{"formula": "AgCd2InSe4", "sg": "Pmn21", "xc": "r2SCAN+rVV10", "net magnetic moment [μB per atom]": 0.0}
{"formula": "Ni4Lu2SiP3", "sg": "No. 99", "xc": "DFT (r2SCAN)", "net magnetic moment [μB per atom]": 0.0}
{"formula": "cubic perovskite SrNbO3", "sg": "Pm-3m", "xc": "DFT-PBE", "net magnetic moment [μB per atom]": 0.0}
{"formula": "NiBaKGe", "sg": "No. 63", "xc": "DFT (r2SCAN)", "remark": "the magnetic order is undecided", "net magnetic moment [μB per atom]": 0.1}
{"formula": "Pt4B", "sg": "No. 51", "xc": "DFT (r2SCAN)", "net magnetic moment [μB per atom]": 0.0}
{"formula": "CoTiO3 (cobalt(II) titanate)", "sg": "No. 148", "xc": "r2SCAN+U", "net magnetic moment [μB per atom]": 0.0}
{"formula": "BaNa2K2P2", "sg": "No. 166", "xc": "r2SCAN+rVV10", "net magnetic moment [μB per atom]": 0.0}
{"formula": "Mg4HgO5", "sg": "P3m1", "xc": "DFT (r2SCAN)", "net magnetic moment [μB per atom]": 0.0}
{"formula": "PbMnTeI2", "sg": "P3m1", "xc": "r2SCAN+rVV10", "net magnetic moment [μB per atom]": 0.0}
{"formula": "AlSc3B", "sg": "No. 221", "xc": "DFT-PBEsol", "net magnetic moment [μB per atom]": 0.0}
{"formula": "MgTaO5PF2", "sg": "No. 64", "xc": "DFT (r2SCAN)", "net magnetic moment [μB per atom]": 0.0}
{"formula": "RhSc6Te2", "sg": "No. 189", "xc": "r2SCAN+rVV10", "remark": "the magnetic order is undecided", "net magnetic moment [μB per atom]": 0.1}
{"formula": "Sc2MgAu", "sg": "Fm-3m", "xc": "DFT-PBEsol", "net magnetic moment [μB per atom]": 0.0}
{"formula": "Rb2PdC2", "sg": "Pnnm", "xc": "r2SCAN+rVV10", "net magnetic moment [μB per atom]": 0.0}
{"formula": "PoBr2", "sg": "P21/c", "xc": "r2SCAN+rVV10", "net magnetic moment [μB per atom]": 0.0}
{"formula": "Ge2P2Se6", "sg": "No. 7", "xc": "r2SCAN+rVV10", "net magnetic moment [μB per atom]": 0.0}
{"formula": "HgNi3N", "sg": "No. 221", "xc": "DFT (r2SCAN)", "net magnetic moment [μB per atom]": 0.0}
{"formula": "BaReH9 (barium nonahydridorhenate)", "sg": "No. 194", "xc": "DFT (r2SCAN)", "net magnetic moment [μB per atom]": 0.0}
{"formula": "CaY2Al2", "sg": "Cmmm", "xc": "DFT (r2SCAN)", "net magnetic moment [μB per atom]": 0.0}
{"formula": "LiOH·H2O", "sg": "Pma2", "xc": "rev-vdW-DF2", "net magnetic moment [μB per atom]": 0.0}
{"formula": "LaLiO2", "sg": "No. 123", "xc": "r2SCAN+U", "net magnetic moment [μB per atom]": 0.0}
{"formula": "In2NbZr2Li", "sg": "No. 123", "xc": "DFT-PBEsol", "net magnetic moment [μB per atom]": 0.0}
{"formula": "Zn3SiO5", "sg": "No. 160", "xc": "DFT (r2SCAN)", "net magnetic moment [μB per atom]": 0.0}
{"formula": "Rb2OTe", "sg": "No. 157", "xc": "DFT (r2SCAN)", "net magnetic moment [μB per atom]": 0.0}
{"formula": "CuAl2-type iron digermanide", "xc": "DFT (r2SCAN)", "net magnetic moment [μB per atom]": 0.0}
{"formula": "AlBa4Si3", "sg": "No. 26", "xc": "DFT (r2SCAN)", "net magnetic moment [μB per atom]": 0.1}
{"formula": "NaCa2Cu3Sb3", "sg": "Pnma", "xc": "DFT (r2SCAN)", "net magnetic moment [μB per atom]": 0.0}
{"formula": "LiYAu4", "sg": "F-43m", "xc": "DFT (r2SCAN)", "net magnetic moment [μB per atom]": 0.0}
{"formula": "Sn3BaSb2", "sg": "No. 164", "xc": "r2SCAN+rVV10", "net magnetic moment [μB per atom]": 0.0}
{"formula": "Na2ZnSnSe4", "sg": "I-4", "xc": "r2SCAN+rVV10", "net magnetic moment [μB per atom]": 0.0}
{"formula": "NbKO2F2", "sg": "No. 36", "xc": "r2SCAN+rVV10", "net magnetic moment [μB per atom]": 0.0}
{"formula": "TlK2Sb", "sg": "No. 225", "xc": "hybrid DFT (HSE06)", "net magnetic moment [μB per atom]": 0.0}